At the DFT-r2SCAN level, YbAuIn (space group P-62m) (remark: without LO-TO splitting) shows a highest zone-center phonon of 139 cm⁻¹. According to DFT-r2SCAN, TiSnO4 (space group I-4m2) (remark: without LO-TO splitting) has a highest zone-center phonon of 780 cm⁻¹. According to DFT-r2SCAN, Hf3BN2 (space group Immm) (remark: without LO-TO splitting) has a highest zone-center phonon of 676 cm⁻¹. According to DFT-r2SCAN, CaNiSi2 (space group Cmcm) (remark: without LO-TO splitting) has a highest zone-center phonon of 428 cm⁻¹. At the DFT-r2SCAN level, LiTmSiO4 (space group Pnma) (remark: without LO-TO splitting) shows a highest zone-center phonon of 1050 cm⁻¹. According to r2SCAN+U, K3Ca2UO6 (space group C2/m) (remark: without LO-TO splitting) has a highest zone-center phonon of 607 cm⁻¹. According to r2SCAN+rVV10, Ba2ThS6 (space group P42/nmc) (remark: without LO-TO splitting) has a highest zone-center phonon of 500 cm⁻¹. At the DFT-r2SCAN level, TbBi2O4Cl (space group P4/mmm) (remark: without LO-TO splitting) shows a highest zone-center phonon of 549 cm⁻¹.